First-principles data

Sb4TeS5 [Pmn21], carriers: electrons by HSE06 without spin-orbit coupling, at 300 K -> DOS mass of electrons m_de (HSE06 w/o SOC) 1.89 m₀
antimonselite (Sb2Se3), carriers: electrons by HSE06 without spin-orbit coupling, at 300 K -> DOS mass of electrons m_de (HSE06 w/o SOC) 1.28 m₀